First-principles data

1. LaIr3 [R-3m, #166]: BLYP formation energy -0.65 eV/atom
2. Cr2N [P-31m, #162]: BLYP formation energy -0.32 eV/atom; vs lab value: formation enthalpy -105.34 kJ/mol, or -0.36391 eV/atom (298 K)